{"formula": "orthorhombic CaVSb₂O₈", "sg": "#65", "xc": "r2SCAN+U", "energy offset ΔE to the next same-spin valence band [eV]": 0.88}
{"formula": "hexagonal AgCd₃Zr₃F₂₀", "sg": "#176", "xc": "r²SCAN", "energy offset ΔE to the next same-spin valence band [eV]": 0.17}